Computed values

the chromium vanadium selenide CrVSe₄ in Imma (under 1 GPa pressure) was studied in DFT-PBE, where its longest distance from Se to its first shell of neighbours equals 2.500 Å and its change in volume equals -2.370 %.